When La3In (Pmmn) is calculated with r2SCAN, the D_calc is 6.77 g/cc, the E_coh per atom is 3.92 eV atom⁻¹ and the density of states at the Fermi energy is 1.186 per eV per atom.